Simulation summary

Q: What does PBEsol ΔSCF on r²SCAN+rVV10 geometries give for a C atom (in a molecule with no bond to the surface; bonded to 2 H, C and S) of intact adsorbed BuSH on OH-terminated α-cristobalite SiO2(101) bearing 4.9 single Si–OH groups per square nanometer (0.61 nm⁻² coverage) (remark: not checked against measurements)?
A: The core-level C 1s binding-energy shift (relative to C bonded to 2 H, C and S in gaseous BuSH) is -0.34 eV.

Q: What does r²SCAN ΔSCF on r²SCAN+rVV10 geometries give for a C atom (bonded to H and 2 N; C-N 1.33 to 1.35 Å) of intact adsorbed 1,2,4-triazole on clean Cu(111) (1.14 nm⁻² coverage) (remark: not checked against measurements)?
A: The core-level C 1s binding-energy shift (relative to C bonded to H and 2 N in gaseous triazole, 1.32 and 1.36 Å from its heavy neighbours, after adding the adsorbate-free surface's work function) is -1.16 eV, the initial-state part of the C 1s shift (relative to C bonded to H and 2 N in gaseous triazole, 1.32 and 1.36 Å from its heavy neighbours, after adding the adsorbate-free surface's work function) is 1.57 eV and the final-state (screening) part of the C 1s shift (relative to C bonded to H and 2 N in gaseous triazole, 1.32 and 1.36 Å from its heavy neighbours, after adding the adsorbate-free surface's work function) is -2.73 eV.

Q: What does PBEsol ΔSCF on r²SCAN+rVV10 geometries give for a C atom (in C10H24MoN3; bonded to 3 H and C; one of 6 alike) of reacted Mo(NtBu)2(NMe2)2 (split into C10H24MoN3 (on Mo) and C2H6N (on Mo)) on bare Mo(110) (coverage 0.65 per nm²) (remark: not checked against measurements; other products may be lower)?
A: The core-level C 1s binding-energy shift (relative to C bonded to 3 H and C in gaseous Mo(NtBu)2(NMe2)2, after adding the adsorbate-free surface's work function) is -0.42 eV.

Q: What does PBEsol ΔSCF on r²SCAN+rVV10 geometries give for a C atom (in C8H10O2Ru; bonded to 3 C and Ru; one of 2 alike) of reacted tricarbonyl(2,3-dimethylbutadiene)ruthenium (split into C8H10O2Ru (on W) and CO (on W)) on clean W(110) (0.88 nm⁻² coverage) (remark: not checked against measurements; other products may be lower; a charge-transfer final state, so the main line may lie higher)?
A: The core-level C 1s binding-energy shift (relative to C bonded to 3 C and Ru in gaseous Ru(dmbd)(CO)3, after adding the adsorbate-free surface's work function) is -1.34 eV.

Q: What does PBEsol ΔSCF on r²SCAN+rVV10 geometries give for a C atom (in C10H9Ru; bonded to H, 2 C and Ru; one of 7 alike) of the adsorbed product of the step RuCp2 → C10H9Ru* + H* (RuCp2 dissociates at a C-H bond of a ring) on clean Ru(0001) (0.99 nm⁻² coverage) (remark: not checked against measurements; the product may have lower forms; the hole is probably overscreened in this small cell; a charge-transfer final state, so the main line may lie higher)?
A: The C 1s core-level shift (CLS) referenced to C with one H, 2 C and one Ru as neighbors in the free ruthenocene molecule, with the adsorbate-free substrate's work function added is -0.13 eV.

Q: What does RPBE ΔSCF on r²SCAN+rVV10 geometries give for a C atom (bonded to H and 2 C, and to Si and Co of the surface; one of 6 alike) of intact adsorbed benzene on clean Si-Co-Si trilayer-terminated CoSi2(111) (0.91 nm⁻² coverage) (remark: not checked against measurements)?
A: The core-level C 1s binding-energy shift (relative to C bonded to H and 2 C in gaseous C6H6, after adding the adsorbate-free surface's work function) is -0.35 eV.

Q: What does r²SCAN ΔSCF on r²SCAN+rVV10 geometries give for a C atom (bonded to F, and to 3 Rh of the surface) of intact adsorbed CF on clean Rh(111) (1.01 nm⁻² coverage) (remark: not checked against measurements)?
A: The C 1s BE shift from C with 4 bonded H neighbors in CH4 vapor (WF of the adsorbate-free surface added) is -0.31 eV, the carbon 1s chemical shift (initial-state part, relative to carbon bonded to 4 H in CH4 vapour, after adding the work function of the surface without adsorbates) is 4.66 eV and the relaxation contribution to the C 1s chemical shift relative to C bonded to 4 H in the free CH4 molecule, after addition of the adsorbate-free substrate's work function is -4.97 eV.

Task: estimate the r²SCAN ΔSCF result for the V_C-P_Si complex in 4H-SiC (4H polytype, charge +1, on the C site with 4 Si at 1.88 to 1.90 Å and the Si site with 4 C at 1.89 to 1.90 Å, atom: C with 1 P at 1.86 Å and 3 Si at 1.88 to 1.90 Å, 1.9 Å from the defect) (remark: such values missed their lab check).
Answer: C 1s binding energy shift with respect to the corresponding site in the pristine bulk 0.72 eV, C 1s binding energy minus its site-averaged value in the defect-free lattice 0.75 eV, initial-state contribution to the C 1s core-level shift relative to the same site in the perfect crystal 0.83 eV and ΔE_B(C 1s) due to final-state effects (vs. the same site in the pristine host) -0.11 eV

Q: What does PBEsol ΔSCF on HSE06 geometries give for a C atom (bonded to 4 Si at 1.74 to 1.85 Å; 2.2 Å from the defect's centre; 1.8 Å into the 4H-SiC from the interface at the Si face (0001) of 4H-SiC) at a C dangling bond (backed by three Si, a C adatom over a second-layer C) (charge 0; spin moment 1 μB; 0.4 Å into the amorphous SiO2 from the interface at the Si face (0001) of 4H-SiC) in a stack of SiO2/4H-SiC structure (polar faces) after nitridation (remark: atoms' shifts narrowly missed their lab check; one small model of the interface; the mean of any spin-split line)?
A: The shift in the carbon 1s core-electron binding energy from its mean inside the pristine 4H-SiC is -0.93 eV.

Task: estimate the r²SCAN ΔSCF on r²SCAN+rVV10 geometries result for a C atom (bonded to O and Co, and to Ir of the surface) of intact adsorbed CoCp(CO)2 on Ir(111) with one fcc-bound O atom per four top-layer Ir atoms (2×2 periodicity) (0.98 nm⁻² coverage) (remark: not checked against measurements; partly dissociated, with a bond stretched by over 18%; at best metastable, as a reacted form is lower; a bond of the surface opens).
Answer: XPS chemical shift of C 1s from C bonded to O and Co in gas-phase cyclopentadienylcobalt dicarbonyl, with the work function of the surface before adsorption added -1.43 eV, initial-state part of the C 1s shift (relative to C bonded to O and Co in gaseous CoCp(CO)2, after adding the adsorbate-free surface's work function) 1.35 eV and final-state (screening) part of the C 1s shift (relative to C bonded to O and Co in gaseous CoCp(CO)2, after adding the adsorbate-free surface's work function) -2.78 eV

Task: estimate the HSE06 ΔSCF on r²SCAN+rVV10 geometries result for a C atom (in C2H7Si; bonded to 3 H and Si; one of 2 alike) of reacted SiHMe3 (split into C2H7Si (on Al and N) and CH3 (on Al)) on clean AlN(10-10) (1.08 nm⁻² coverage) (remark: not checked against measurements; other products may be lower).
Answer: core-level C 1s binding-energy shift (relative to C bonded to 3 H and Si in gaseous SiHMe3) -0.76 eV

Q: What does PBEsol ΔSCF on r²SCAN+rVV10 geometries give for a C atom (in C4F4; bonded to 2 F and C, and to O of the surface) of reacted hexafluorobutadiene (split into C4F4 (on O and Zr) and 2 × F (on Zr)) on clean m-ZrO2(-111) (0.75 nm⁻² coverage) (remark: not checked against measurements; other products may be lower)?
A: The C 1s CLS vs. the C site with 2 F and one C as bonded neighbors in gas-phase C4F6 is -0.08 eV.